Task: estimate the HSE12s result for orthorhombic MgNiTh$_2$N$_4$ (space group Pmm2) (remark: doubtful).
Answer: calculated energy band gap 1.7 eV

Q: What does rev-vdW-DF2 give for 1T-TaSe$_2$ (+0.8% uniaxial strain parallel to [11$\bar{2}$0])?
A: The wavenumber of the lowest-lying optical phonon at the Brillouin zone centre (negative if imaginary) is 147.7 cm⁻¹.

Task: estimate the HSE06 result for tetragonal AgGaSe$_2$ (space group P$\bar{4}$m2) (uniaxial ε_[110] = +2.4%, ε$_⊥$ = 0).
Answer: calculated energy band gap 0.8 eV
When unstrained AgGaSe2 (I-42d) is measured, the band gap is 1.8 eV.

Task: estimate the LDA result for orthorhombic Sr$_3$Cu$_2$O$_5$ (space group Immm) (remark: doubtful: it includes the strain energy of another functional's geometry).
Answer: ΔH$_f$ -2.3 eV per atom